Calculations on ZrS (space group No. 129) with DFT (PBEsol) yield a density of states within about 0.4 eV of the Fermi level of 0.587 states/eV per atom.

With DFT (PBEsol), we obtain for Nb₃CN₂ (space group No. 46) a density of states within about 0.4 eV of the Fermi level of 0.284 states/eV per atom, a shear modulus (Hill average) of 161.9 GPa, a Young's modulus (Hill average) of 409.7 GPa, a Poisson's ratio (Hill average) of 0.265, a longitudinal speed of sound in a polycrystal of 8.121 km/s and a transverse speed of sound in a polycrystal of 4.591 km/s.

With r2SCAN+rVV10, we obtain for Hf₃Rh₆Zn₂Ga (space group No. 71) a density of states within about 0.4 eV of the Fermi level of 0.430 states/eV per atom.

Calculations on HfAuGa (space group P-6m2) with r2SCAN+SOC (remark: doubtful: it relaxed to a cell whose proportions differ from the given one's by over 8%) yield a density of states within about 0.4 eV of the Fermi level of 0.261 states/eV per atom.

Calculations on RuPdP (space group F-43m) with DFT (PBEsol) (remark: doubtful) yield a density of states within about 0.4 eV of the Fermi level of 0.480 states/eV per atom.

With DFT-LDA, we obtain for CaMgFe₄O₆ (space group No. 12) a density of states within about 0.4 eV of the Fermi level of 0.538 states/eV per atom, a spin polarisation near the Fermi level of -88.77 % and a largest spin moment on one atom of 3.376 μB.

With DFT (r2SCAN), we obtain for Ti₃GeN₂ (space group No. 194) a density of states within about 0.4 eV of the Fermi level of 0.436 states/eV per atom.

Calculations on Zr3ScIn2Al2 (space group I4mm) with WC yield a density of states within about 0.4 eV of the Fermi level of 0.763 states/eV per atom.

With N12, we obtain for Cu₃Sn₂Pb (space group No. 155) a density of states within about 0.4 eV of the Fermi level of 0.361 states/eV per atom.

With HSEsol, we obtain for 4Hb-TaS₂ (space group No. 194) (-1% biaxial strain in the (0001) plane) a density of states within about 0.4 eV of the Fermi level of 0.421 states/eV per atom.

With DFT (r2SCAN), we obtain for BaCa5Sr3Mg3 (space group Cmm2) a density of states within about 0.4 eV of the Fermi level of 1.034 states/eV per atom, a highest zone-centre vibration of the computed cell of 188.5 cm⁻¹ and an energy of mixing from Ba2SrMg and Ca2SrMg in the P4/mmm structure of 7.532 meV/atom.

Calculations on CaRh₃SnGe (space group No. 187) with r2SCAN+D3(BJ)+SOC (remark: doubtful) yield a density of states within about 0.4 eV of the Fermi level of 0.451 states/eV per atom.

With DFT (r2SCAN), we obtain for layered LiMoO2 (space group R-3m) a density of states within about 0.4 eV of the Fermi level of 0.238 states/eV per atom.

Calculations on Pt₃AuAl₈ (space group No. 221) with rMS-RPBEl yield a density of states within about 0.4 eV of the Fermi level of 0.363 states/eV per atom.

Calculations on A15 Nb₃Au with DFT (r2SCAN) yield a density of states within about 0.4 eV of the Fermi level of 1.140 states/eV per atom.

With AM05, we obtain for Pt₉Al₂Ga (space group No. 164) a density of states within about 0.4 eV of the Fermi level of 0.581 states/eV per atom.

Calculations on MnRuNiGa (space group No. 119) with DFT (r2SCAN) yield a density of states within about 0.4 eV of the Fermi level of 0.476 states/eV per atom, a spin polarisation near the Fermi level of 69.75 % and a largest spin moment on one atom of 3.528 μB.

With DFT (r2SCAN), we obtain for Hf₂ZrTi₃Nb₃Pd₃ (space group No. 35) a density of states within about 0.4 eV of the Fermi level of 0.922 states/eV per atom, a highest zone-centre vibration of the computed cell of 246.4 cm⁻¹ and an energy of mixing from HfTiNbPd and ZrTiNbPd in the P4mm structure of 0.408 meV/atom.

Calculations on MnIr3 (space group P4/mmm) with LDA (VWN) (remark: not the ground state) yield a density of states within about 0.4 eV of the Fermi level of 1.027 states/eV per atom and a largest spin moment on one atom of 2.034 μB.

Calculations on Pd₂InF₈ (space group No. 12) (+1% uniaxial strain along [010], other dimensions held) with DFT-LDA yield a density of states within about 0.4 eV of the Fermi level of 0.261 states/eV per atom, an energy relative to the unstrained cell of 0.694 meV/atom and a uniaxial stress, positive in tension of 1.698 GPa.

With hybrid DFT (HSE06), we obtain for Mo₅W (space group No. 65) a density of states within about 0.4 eV of the Fermi level of 0.427 states/eV per atom.

With DFT-LDA, we obtain for ScRhNiIn (space group No. 44) a density of states within about 0.4 eV of the Fermi level of 0.643 states/eV per atom.

With DFT (PBEsol), we obtain for Cu₄Ni₂Sn₃Sb₃ (space group No. 155) (+3% biaxial strain in the (11-20) plane) a density of states within about 0.4 eV of the Fermi level of 0.415 states/eV per atom and a mean in-plane stress, positive in tension of 3.865 GPa.

With LAK, we obtain for BaSrCuO₂Se (space group No. 139) a density of states within about 0.4 eV of the Fermi level of 0.298 states/eV per atom.